Computed values

r2SCAN+rVV10 predicts that RuCp2 adsorbed on α-cristobalite SiO2(101) with 4.9 Si-CH3 per nm² (intact molecule, surface coverage 0.61 nm^-2) has a shortest nonbonded distance from adsorbate Ru to surface H of 3.04 Å.
r2SCAN+rVV10 gives (2,4-dimethylpentadienyl)(ethylcyclopentadienyl)ruthenium adsorbed on β-Si3N4(0001) with 6.0 NH2 and 6.0 NH per nm² (intact molecule, surface coverage 0.67 nm^-2) a shortest nonbonded distance from adsorbate Ru to surface H of 2.88 Å, a largest change in Ru-C bond length on adsorption of -0.038 Å and a largest change in C-C bond length on adsorption of -0.015 Å.
r2SCAN+rVV10 gives (benzene)(1,3-cyclohexadiene)ruthenium adsorbed on Si(100)-(2×1), with one H on each dimer atom (intact molecule, surface coverage 0.85 nm^-2) a shortest nonbonded distance from adsorbate Ru to surface H of 3.29 Å, a largest change in Ru-C bond length on adsorption of 0.033 Å and a largest change in C-C bond length on adsorption of -0.013 Å.